r²SCAN+rVV10 run on amorphous SbTeSe (atomic ratio Sb:Te:Se = 17:47:36) (remark: a learned potential made the glass; this method failed its lab check; its conductivities tend to be low) finished: vibrational thermal conductivity at 600 K in the Allen–Feldman model = 0.152 W/m-K